{"formula": "NbAuAl intermetallic", "sg": "P6̄m2", "case": "neutral Au-on-Nb antisite, supercell size: 36 atoms, reference: pure elements", "xc": "DFT-r2SCAN", "formation energy [eV]": 0.17}
{"formula": "zirconium vanadium sulfide Zr₃VS₈", "sg": "R3̄m", "case": "sheet, 1-layer", "xc": "rVV10", "formation energy [eV per atom]": -1.38}
{"formula": "Ni₄CuSn intermetallic", "sg": "C2/m", "case": "(110) face, d_slab = 13.0 Å", "xc": "DFT-r2SCAN", "surface energy [J/m²]": 2.03}
{"formula": "SnCo3Ge2", "sg": "P6/mmm", "case": "Zn substituting for Sn, 1 in 6", "xc": "optPBE-vdW", "density of states within about 0.4 eV of the Fermi level [states/eV per atom]": 0.722}
{"formula": "ilmenite-type MgGeO3", "sg": "R-3", "case": "(10-11) surface, 8.2 Å film", "xc": "DFT-PBEsol", "ionization energy [eV]": 5.90}
{"formula": "TiNb₄ intermetallic", "sg": "C2/m", "case": "(100) face, d_slab = 13.4 Å", "xc": "r2SCAN+rVV10", "work function [eV]": 3.72}
{"formula": "BaPd4BiP2", "sg": "P4/mmm", "case": "Sb substituting for Bi, 1 in 4", "xc": "DFT-r2SCAN", "lattice constant a [Å]": 4.175, "lattice constant c [Å]": 9.750, "mean distance from the doped site to its 8 nearest neighbours [Å]": 2.746, "change in volume per atom [%]": -0.861}
{"formula": "Ti₃TaCoAl₅ intermetallic", "sg": "P4mm", "case": "(110) face, d_slab = 4.0 Å", "xc": "r2SCAN+rVV10", "density of states within about 0.2 eV of the Fermi level [states/eV per atom]": 0.408, "spin polarisation near the Fermi level [%]": -14.40, "largest spin moment on one atom [μB]": 1.318}